Computed values

Compound & Symmetry & Theory & Direct absorption edge (α = 10 μm⁻¹) [eV] & α$_{direct}$ at λ = 589 nm [per μm] & Ideal solar conversion efficiency of a 0.5 micron thick PV cell without phonon-assisted absorption [%] \\
\hline
Na$_{4}$Al$_{3}$Si$_{3}$O$_{12}$Cl & #218 & r²SCAN shifted to the HSE06 gap & 7.92 & 0.00 & 0.0 \\